First-principles data

With transition-state theory on optB88-vdW//r2SCAN+rVV10 (no better than guessing on published processes), we obtain for the initial uptake of tetrakis(tert-butoxo)hafnium with no inhibitor on bare Cu(111) vs. bare amorphous HfO₂ (precursor at 10 Pa) (remark: r2SCAN+rVV10 missed its lab check on sticking probabilities; first steps on ideal surfaces, not a film's selectivity; one patch of a glass that a learned potential made; this approach missed its lab check on selectivity; uptake on bare HfO2 may be too high) a log10 of the uptake rate on Cu(111) over that on bare HfO₂ at 150 °C of -0.5.